crystal  space group  system  theory  surface energy per unit area [J/m^2]
SrNiIn₄(112) surface  Cmcm  terminated by In over Ni  r²SCAN  0.76
Ba2YFe3O8  P4/mmm  (103) surface, ending in half a plane of O over O and O  r²SCAN+U  1.10
CoPd₂Pt₂(103) surface  I4/mmm  terminated by Pd over Pt  r²SCAN  1.82
AgNiF3  Cmcm  (001) surface, ending in half a plane of AgF over F  r²SCAN+U  0.83